Relaxed structures from a DFT study of the reaction Si2H6(g) → SiH3* + SiH3* (dissociative adsorption; SiH3 goes to the Al atom and SiH3 to the As atom) at two bonded surface atoms (bare Al and bare As) on clean AlAs(110)

They can include metastable forms, forms that only their symmetry keeps from distorting, and reference structures, such as a clean host or a free molecule. Many lattices were held, and may come from another functional. Learned potentials proposed many of the starting structures, and made any amorphous part.

A slab (30 Al, 30 As, 18 H and 2 Si atoms), relaxed in r2SCAN+rVV10 with the first 24 atoms held:
80
Lattice="12.0183 0 0 0 11.331 0 0 0 27.5" pbc="T T F"
H 0 0.912 6
H 4.006 0.912 6
H 8.012 0.912 6
H 2.003 3.366 6.041
H 6.009 3.366 6.041
H 10.015 3.366 6.041
H 0 6.578 6
H 4.006 6.578 6
H 8.012 6.578 6
H 2.003 9.031 6.041
H 6.009 9.031 6.041
H 10.015 9.031 6.041
Al 0 0 7.29
Al 4.006 0 7.29
Al 8.012 0 7.29
As 2.003 4.249 7.29
As 6.009 4.249 7.29
As 10.015 4.249 7.29
Al 0 5.665 7.29
Al 4.006 5.665 7.29
Al 8.012 5.665 7.29
As 2.003 9.915 7.29
As 6.009 9.915 7.29
As 10.015 9.915 7.29
As 4.005 1.346 9.314
As 8.011 1.346 9.314
As 12.017 1.344 9.316
Al 2.001 2.76 9.264
Al 6.008 2.76 9.265
Al 10.015 2.76 9.267
As 4.005 7.009 9.313
As 8.01 7.009 9.317
As 12.017 7.009 9.317
Al 2.002 8.423 9.264
Al 6.007 8.424 9.264
Al 10.014 8.423 9.264
As 2 4.154 11.293
As 6.006 4.153 11.293
As 10.013 4.152 11.3
Al 4.003 5.579 11.284
Al 8.01 5.581 11.291
Al 12.016 5.582 11.291
As 2 9.82 11.293
As 6.007 9.823 11.291
As 10.012 9.817 11.293
Al 4.002 11.249 11.284
Al 8.012 11.248 11.284
Al 12.014 11.247 11.287
As 0 1.355 13.288
As 4.002 1.36 13.286
As 8.004 1.354 13.285
As 4.004 7.013 13.273
As 8.005 7.022 13.295
As 12.016 7.024 13.293
Al 2.001 2.784 13.368
Al 6.003 2.783 13.37
Al 10.011 2.772 13.375
Al 2.008 8.44 13.365
Al 5.996 8.443 13.362
Al 10.011 8.442 13.368
Al 8.006 5.167 14.841
Al 12.01 5.171 14.84
Al 4.002 10.845 14.835
Al 8.008 10.835 14.835
Al 12.016 10.838 14.836
Al 4.006 5.273 14.963
As 1.996 4.01 15.486
As 6.007 3.998 15.495
As 10.01 4.001 15.507
As 2.003 9.671 15.502
As 6 9.669 15.502
As 10.011 9.67 15.503
H 3.993 6.576 16.383
Si 4.381 6.514 17.857
H 5.86 6.512 17.879
H 3.843 3.39 18.327
H 3.845 7.794 18.379
Si 3.422 4.671 18.933
H 1.947 4.804 18.929
H 3.905 4.742 20.338

A slab (30 Al, 30 As, 18 H and 2 Si atoms), relaxed in r2SCAN+rVV10 with the first 24 atoms held:
80
Lattice="12.0183 0 0 0 11.331 0 0 0 27.5" pbc="T T F"
H 0 0.912 6
H 4.006 0.912 6
H 8.012 0.912 6
H 2.003 3.366 6.041
H 6.009 3.366 6.041
H 10.015 3.366 6.041
H 0 6.578 6
H 4.006 6.578 6
H 8.012 6.578 6
H 2.003 9.031 6.041
H 6.009 9.031 6.041
H 10.015 9.031 6.041
Al 0 0 7.29
Al 4.006 0 7.29
Al 8.012 0 7.29
As 2.003 4.249 7.29
As 6.009 4.249 7.29
As 10.015 4.249 7.29
Al 0 5.665 7.29
Al 4.006 5.665 7.29
Al 8.012 5.665 7.29
As 2.003 9.915 7.29
As 6.009 9.915 7.29
As 10.015 9.915 7.29
Al 2.004 2.752 9.247
As 4.008 1.342 9.318
As 8.009 1.347 9.314
As 12.016 1.343 9.315
Al 6.008 2.764 9.268
Al 10.012 2.759 9.266
As 4.007 7.003 9.325
As 8.009 7.006 9.319
As 12.016 7.017 9.312
Al 2.01 8.423 9.266
Al 6.006 8.421 9.262
Al 10.007 8.422 9.261
As 2.007 4.179 11.245
As 6.009 4.161 11.294
As 10.011 4.158 11.298
Al 4.021 5.597 11.323
Al 8.007 5.593 11.306
Al 12.008 5.587 11.279
As 2.003 9.81 11.301
As 6.014 9.811 11.293
As 9.999 9.812 11.29
Al 4.012 11.234 11.284
Al 12.009 11.223 11.271
Al 8.006 11.253 11.287
Al 2.006 2.705 13.203
As 4.03 1.35 13.285
As 12.002 1.339 13.261
As 7.991 1.372 13.278
As 0.001 7.043 13.277
As 4.01 6.98 13.335
As 8.003 7.009 13.327
Al 5.999 2.832 13.39
Al 10.005 2.771 13.36
Al 2.046 8.441 13.387
Al 5.985 8.437 13.372
Al 9.998 8.449 13.372
Al 11.853 5.218 14.824
Al 0.007 10.841 14.835
Al 4.015 10.838 14.847
Al 8.012 10.855 14.827
Al 7.963 5.147 14.886
As 2.023 4.205 15.158
Al 4.153 5.609 15.388
As 5.993 3.984 15.535
As 9.973 3.957 15.534
As 2.008 9.681 15.509
As 6.022 9.678 15.503
As 10.015 9.686 15.5
H 0.648 1.751 16.615
H 3.052 1.79 16.864
Si 1.824 2.627 16.872
Si 3.66 6.704 17.533
H 2.18 6.757 17.719
H 4.184 8.079 17.743
H 1.672 3.297 18.183
H 4.196 5.856 18.639

A slab (30 Al, 30 As, 18 H and 2 Si atoms), relaxed in r2SCAN+rVV10 with the first 24 atoms held:
80
Lattice="12.0183 0 0 0 11.331 0 0 0 27.5" pbc="T T F"
H 0 0.912 6
H 4.006 0.912 6
H 8.012 0.912 6
H 2.003 3.366 6.041
H 6.009 3.366 6.041
H 10.015 3.366 6.041
H 0 6.578 6
H 4.006 6.578 6
H 8.012 6.578 6
H 2.003 9.031 6.041
H 6.009 9.031 6.041
H 10.015 9.031 6.041
Al 0 0 7.29
Al 4.006 0 7.29
Al 8.012 0 7.29
As 2.003 4.249 7.29
As 6.009 4.249 7.29
As 10.015 4.249 7.29
Al 0 5.665 7.29
Al 4.006 5.665 7.29
Al 8.012 5.665 7.29
As 2.003 9.915 7.29
As 6.009 9.915 7.29
As 10.015 9.915 7.29
As -0.001 1.346 9.316
As 4.004 1.347 9.313
As 8.014 1.347 9.314
Al 2.001 2.761 9.267
Al 6.009 2.758 9.262
Al 10.016 2.761 9.267
As -0.001 7.008 9.318
As 4.005 7.01 9.313
As 8.013 7.01 9.313
Al 2.002 8.424 9.264
Al 6.009 8.423 9.261
Al 10.016 8.425 9.264
As 2.001 4.148 11.303
As 6.009 4.149 11.29
As 10.017 4.148 11.304
Al 0 5.58 11.292
Al 4.005 5.573 11.275
Al 8.013 5.573 11.276
As 1.997 9.824 11.294
As 6.008 9.832 11.284
As 10.018 9.823 11.294
Al 3.999 11.252 11.284
Al 8.017 11.253 11.285
Al 12.017 11.261 11.295
As 0 1.367 13.307
As 4.003 1.355 13.291
As 8.014 1.357 13.292
As -0.001 7.022 13.293
As 4.008 7.014 13.254
As 8.009 7.015 13.256
Al 6.009 8.434 13.333
Al 2.007 2.795 13.396
Al 6.008 2.778 13.365
Al 10.011 2.795 13.397
Al 2.009 8.436 13.357
Al 10.008 8.436 13.358
Al 3.994 10.832 14.83
Al 8.021 10.833 14.83
Al 12.017 10.83 14.834
Al 12.017 5.181 14.858
Al 4.021 5.265 14.933
Al 7.992 5.264 14.933
As 2.012 4.033 15.52
As 6.006 3.988 15.479
As 10.003 4.035 15.52
As 2.002 9.655 15.503
As 6.008 9.663 15.481
As 10.014 9.656 15.503
H 4.255 6.745 16.247
H 7.751 6.743 16.255
Si 4.827 6.758 17.649
Si 7.173 6.755 17.654
H 7.699 5.546 18.332
H 4.294 5.552 18.327
H 4.277 7.985 18.272
H 7.721 7.979 18.284

A slab (30 Al, 30 As, 18 H and 2 Si atoms), relaxed in r2SCAN+rVV10 with the first 24 atoms held:
80
Lattice="12.0183 0 0 0 11.331 0 0 0 27.5" pbc="T T F"
H 0 0.912 6
H 4.006 0.912 6
H 8.012 0.912 6
H 2.003 3.366 6.041
H 6.009 3.366 6.041
H 10.015 3.366 6.041
H 0 6.578 6
H 4.006 6.578 6
H 8.012 6.578 6
H 2.003 9.031 6.041
H 6.009 9.031 6.041
H 10.015 9.031 6.041
Al 0 0 7.29
Al 4.006 0 7.29
Al 8.012 0 7.29
As 2.003 4.249 7.29
As 6.009 4.249 7.29
As 10.015 4.249 7.29
Al 0 5.665 7.29
Al 4.006 5.665 7.29
Al 8.012 5.665 7.29
As 2.003 9.915 7.29
As 6.009 9.915 7.29
As 10.015 9.915 7.29
As 0.001 1.345 9.315
As 4.007 1.347 9.314
As 8.014 1.347 9.314
Al 2.003 2.759 9.263
Al 6.011 2.76 9.265
Al 10.018 2.76 9.265
As 0 7.011 9.317
As 4.007 7.01 9.313
As 8.012 7.009 9.317
Al 2.004 8.423 9.262
Al 6.009 8.422 9.261
Al 10.014 8.424 9.264
As 2 4.152 11.291
As 6.01 4.152 11.295
As 10.016 4.151 11.297
Al -0.001 5.583 11.288
Al 4.005 5.576 11.279
Al 8.013 5.58 11.288
As 2.004 9.823 11.29
As 6.01 9.824 11.286
As 10.013 9.819 11.296
Al 12.016 11.246 11.284
Al 4.007 11.252 11.283
Al 8.013 11.252 11.286
As 0.003 1.353 13.286
As 4.005 1.367 13.282
As 8.004 1.361 13.289
As 0.003 7.024 13.292
As 4.004 7.012 13.261
As 8.011 7.023 13.29
Al 5.999 8.437 13.348
Al 2 2.785 13.37
Al 6.004 2.796 13.382
Al 10.014 2.773 13.372
Al 2.014 8.44 13.356
Al 10.016 8.44 13.368
Al 0 5.167 14.835
Al 8.004 5.17 14.836
Al 0.001 10.836 14.833
Al 4.009 10.848 14.822
Al 8.018 10.836 14.828
Al 3.995 5.283 14.965
As 1.997 4.001 15.491
As 6 4.02 15.507
As 10.011 4.007 15.498
As 2.013 9.671 15.494
As 6.007 9.669 15.48
As 10.017 9.667 15.505
H 4.006 6.673 16.306
H 2.076 6.814 17.722
Si 3.543 6.633 17.758
H 3.885 5.278 18.25
H 4.291 9.651 18.479
H 6.162 8.097 18.74
Si 4.706 8.299 18.912
H 4.349 8.117 20.343

A slab (30 Al, 30 As, 18 H and 2 Si atoms), relaxed in r2SCAN+rVV10 with the first 24 atoms held:
80
Lattice="12.0183 0 0 0 11.331 0 0 0 27.5" pbc="T T F"
H 0 0.912 6
H 4.006 0.912 6
H 8.012 0.912 6
H 2.003 3.366 6.041
H 6.009 3.366 6.041
H 10.015 3.366 6.041
H 0 6.578 6
H 4.006 6.578 6
H 8.012 6.578 6
H 2.003 9.031 6.041
H 6.009 9.031 6.041
H 10.015 9.031 6.041
Al 0 0 7.29
Al 4.006 0 7.29
Al 8.012 0 7.29
As 2.003 4.249 7.29
As 6.009 4.249 7.29
As 10.015 4.249 7.29
Al 0 5.665 7.29
Al 4.006 5.665 7.29
Al 8.012 5.665 7.29
As 2.003 9.915 7.29
As 6.009 9.915 7.29
As 10.015 9.915 7.29
As 4.007 1.347 9.313
As 8.012 1.345 9.316
As 12.016 1.346 9.314
Al 2.002 2.759 9.262
Al 6.01 2.761 9.264
Al 10.014 2.761 9.266
As -0.001 7.011 9.316
As 4.006 7.008 9.316
As 8.012 7.011 9.315
Al 2.005 8.423 9.263
Al 6.008 8.423 9.263
Al 10.014 8.424 9.263
As 2.001 4.156 11.29
As 6.01 4.157 11.291
As 10.014 4.157 11.297
Al 0 5.586 11.29
Al 4.006 5.581 11.288
Al 8.011 5.587 11.289
As 2.002 9.821 11.291
As 6.008 9.817 11.293
As 10.012 9.816 11.295
Al 4.008 11.248 11.281
Al 8.01 11.248 11.286
Al 12.014 11.244 11.28
As 4.014 1.363 13.277
As 8.007 1.359 13.285
As 12.017 1.356 13.275
As 0.003 7.025 13.296
As 4.002 7.012 13.282
As 8.009 7.025 13.293
Al 2.005 2.772 13.352
Al 6.01 2.794 13.37
Al 10.013 2.777 13.368
Al 2.012 8.446 13.363
Al 5.998 8.441 13.368
Al 10.015 8.442 13.371
Al 8.004 5.17 14.838
Al 12.011 5.164 14.833
Al 4.012 10.849 14.824
Al 8.011 10.84 14.831
Al 12.014 10.844 14.826
Al 3.995 5.269 14.971
As 1.991 3.985 15.476
As 6.006 4.008 15.498
As 10.009 4.003 15.501
As 2.008 9.689 15.492
As 6.006 9.674 15.502
As 10.016 9.675 15.503
H 3.998 6.496 16.453
H 1.799 6.877 17.332
Si 3.18 6.55 17.743
H 4.196 3.553 18.209
H 3.799 7.703 18.443
Si 3.354 4.532 18.93
H 1.992 3.993 19.15
H 3.97 4.842 20.246
